{"compound": "O loss from CH3NC(CH3)(O)NCH3* to give Me-amd* + O* on the Rh(111) facet", "system": "Me-amd: N,N'-dimethylacetamidinate", "method": "harmonic transition-state theory on r2SCAN+rVV10//rev-vdW-DF2", "remark": "the same calculation in rev-vdW-DF2 missed its lab check on barriers; the slab's lower magnetic state isn't used", "log₁₀ of the forward rate constant kf (s⁻¹) at 200 °C": 8.0, "log₁₀ of the forward rate constant kf (s⁻¹) at 300 °C": 9.0, "log₁₀ of the forward rate constant kf (s⁻¹) at 400 °C": 9.7, "log10 of the reverse reaction rate per site in s⁻¹ at unit coverages and 300 °C": -1.4}
{"compound": "clean ruthenium (0001) surface", "system": "reaction [C4H9S]* + Hf(NEtMe)4 → NEtMe* + [C4H9S]Hf(NEtMe)3 (Hf(NEtMe)4 = tetrakis(ethylmethylamido)hafnium) at a full inhibitor layer of butanethiol (bound by BuSH → C4H9S* + ½ H2; 5.7 per nm²), simulation cell cross-section 1.57 nm²", "method": "optB88-vdW//r2SCAN+rVV10", "remark": "not checked against measurements; a surface atom is drawn up, over an unknown barrier; an inhibitor lifts off the surface, over an unknown barrier; from a constrained structure, not a true saddle", "transition-state energy relative to the separated reactants [eV]": 6.83, "ΔE‡ (from the adsorbed state) [eV]": 7.73}
{"compound": "F-covered Al(111) at a coverage of 29.0 F atoms/nm², starting from the clean surface", "system": "reaction F(g) → F(surface), 0.83 nm^2 surface supercell", "method": "RPBE//r2SCAN+rVV10", "remark": "r2SCAN+rVV10 missed its lab check; a rebuilt layer, which a real surface needn't reach", "mean reaction energy between zero coverage and this coverage [eV]": -5.32}
{"compound": "coincidence interface of Rh(111) with Al-terminated α-Al2O3(0001)", "system": "3:1 heterointerface supercell, azimuthal angle 30°, misfit strain of -2.2% and -2.2% accommodated in Al2O3", "method": "DFT (r2SCAN)", "remark": "an idealized interface", "smallest cross-interface Rh-Al distance [angstrom]": 2.54, "smallest cross-interface Rh-O distance [angstrom]": 2.46}
{"compound": "amorphous InGaZnO4 (cooled at 3 K/ps)", "system": "Zn atom (bonded to 5 O at 1.96 to 2.40 Å), defect-free, quenched sample 2", "method": "HSE06 on r2SCAN geometries", "remark": "such values missed their lab check; a learned potential made the glass", "QCC C_Q for Zn-67 [MHz]": -28.0}
{"compound": "non-crystalline HfO2 with 6.7 surface OH groups per square nanometer", "system": "reaction SiMe3(NMe2) → SiMe3* + NMe2* (with further changes of bonds; SiMe3(NMe2) = (dimethylamino)trimethylsilane), A = 1.19 nm², P = 10 Pa", "method": "transition-state theory on HSE06-D3(BJ)//r2SCAN+rVV10", "remark": "r2SCAN+rVV10 missed its lab check on sticking probabilities; one patch of a glass that a learned potential made; other bonds change too; the product can fall back, so it assumes a further step that takes 1 s; with estimated vibrations", "log10 of the net rate per site in s⁻¹ at 150 °C, for this reaction in the absence of competing ones": -8.3, "log10 of the net rate per site in s⁻¹ at 250 °C, for this reaction in the absence of competing ones": -7.3, "log10 of the net rate per site in s⁻¹ at 350 °C, for this reaction in the absence of competing ones": -6.7, "log10 of the net rate per site in s⁻¹ at 450 °C, for this reaction in the absence of competing ones": -6.7}
{"compound": "single gas-phase pair of neutral Fe and Ag atoms", "system": "lowest electronic state found, relative to the separated-atom limit", "method": "scalar-relativistic LDA", "remark": "not checked against measurements", "pair potential V(r) at r = 0.7 Å [eV]": 563.3, "pair potential V(r) at r = 0.8 Å [eV]": 327.6, "pair potential V(r) at r = 0.9 Å [eV]": 199.5, "pair potential V(r) at r = 1 Å [eV]": 125.0, "pair potential V(r) at r = 1.1 Å [eV]": 79.41, "pair potential V(r) at r = 1.2 Å [eV]": 50.16}
{"compound": "wurtzite Al0.67Sc0.33N with 33.3% Ga on the cation sublattice", "system": "single-domain, fully relaxed Sc16Al16Ga16N48 supercell, one special quasi-random structure", "method": "DFT (r2SCAN)", "remark": "not checked against measurements", "e33 [C m⁻²]": 1.98, "e31 [C m⁻²]": -0.61, "e15 [C m⁻²]": -0.24, "effective piezoelectric stress coefficient e31,f of a clamped film [C m⁻²]": -1.71}